First-principles data

Within r²SCAN+rVV10, CsNbSBr4 in C2 is found to have a bulk over shear modulus of 1.64, a longitudinal sound speed of 2.42 km/s, a transverse sound speed of 1.40 km/s, a mean sound speed of 1.56 km/s, a Debye temperature of 145 K and a minimum lattice thermal conductivity of 0.29 W/(m K).
Within DFT (r2SCAN), Pt4Au in R-3m, #166 (remark: metallic, and in good metals electrons carry most of the heat) is found to have a bulk over shear modulus of 5.58, a longitudinal sound speed of 3.82 km/s, a transverse sound speed of 1.45 km/s, a mean sound speed of 1.65 km/s, a Debye temperature of 196 K and a minimum lattice thermal conductivity of 0.60 W/(m K).
Within r²SCAN+U, CaMg14VO16 in P4/mmm is found to have a bulk over shear modulus of 1.29, a longitudinal sound speed of 9.46 km/s, a transverse sound speed of 5.84 km/s, a mean sound speed of 6.44 km/s, a Debye temperature of 899 K and a minimum lattice thermal conductivity of 2.6 W/(m K).
Within DFT (r2SCAN), Zr2PdAu in Pmc21 (remark: metallic, and in good metals electrons carry most of the heat) is found to have a bulk over shear modulus of 3.90, a longitudinal sound speed of 4.34 km/s, a transverse sound speed of 1.90 km/s, a mean sound speed of 2.14 km/s, a Debye temperature of 236 K and a minimum lattice thermal conductivity of 0.62 W/(m K).
Within r²SCAN+rVV10, CrVS4 in P-6m2, #187 is found to have a bulk over shear modulus of 1.54, a longitudinal sound speed of 4.80 km/s, a transverse sound speed of 2.83 km/s, a mean sound speed of 3.14 km/s, a Debye temperature of 360 K and a minimum lattice thermal conductivity of 0.87 W/(m K).
BaAg(SeO4)2 in P-1, #2 was studied in DFT (r2SCAN), where its bulk over shear modulus equals 2.22, its longitudinal sound speed equals 3.87 km/s, its transverse sound speed equals 2.05 km/s, its mean sound speed equals 2.30 km/s, its Debye temperature equals 279 K and its minimum lattice thermal conductivity equals 0.74 W/(m K).
Within r²SCAN+rVV10, SrLaSeS in R3m, #160 (remark: metallic, and in good metals electrons carry most of the heat) is found to have a bulk over shear modulus of 1.72, a longitudinal sound speed of 4.74 km/s, a transverse sound speed of 2.71 km/s, a mean sound speed of 3.01 km/s, a Debye temperature of 297 K and a minimum lattice thermal conductivity of 0.62 W/(m K).
BaTa2O6 in P-31m, #162 was studied in DFT (r2SCAN), where its bulk over shear modulus equals 2.47, its longitudinal sound speed equals 4.61 km/s, its transverse sound speed equals 2.37 km/s, its mean sound speed equals 2.65 km/s, its Debye temperature equals 315 K and its minimum lattice thermal conductivity equals 0.83 W/(m K).
CaV(BO3)2 in P-1 was studied in r²SCAN+U, where its bulk over shear modulus equals 2.30, its longitudinal sound speed equals 7.89 km/s, its transverse sound speed equals 4.14 km/s, its mean sound speed equals 4.63 km/s, its Debye temperature equals 635 K and its minimum lattice thermal conductivity equals 1.9 W/(m K).
FeIn2TiO6 in P1 was studied in r²SCAN+U, where its bulk over shear modulus equals 2.86, its longitudinal sound speed equals 6.37 km/s, its transverse sound speed equals 3.11 km/s, its mean sound speed equals 3.49 km/s, its Debye temperature equals 459 K and its minimum lattice thermal conductivity equals 1.4 W/(m K).
Within DFT (r2SCAN), LaMg2Cu2 in C2/m, #12 (remark: metallic, and in good metals electrons carry most of the heat) is found to have a bulk over shear modulus of 2.38, a longitudinal sound speed of 4.26 km/s, a transverse sound speed of 2.21 km/s, a mean sound speed of 2.48 km/s, a Debye temperature of 264 K and a minimum lattice thermal conductivity of 0.62 W/(m K).
Pd5Pt4Ga4 in I4/m, #87 was studied in DFT (r2SCAN) (remark: metallic, and in good metals electrons carry most of the heat), where its bulk over shear modulus equals 3.87, its longitudinal sound speed equals 4.14 km/s, its transverse sound speed equals 1.81 km/s, its mean sound speed equals 2.05 km/s, its Debye temperature equals 248 K and its minimum lattice thermal conductivity equals 0.72 W/(m K).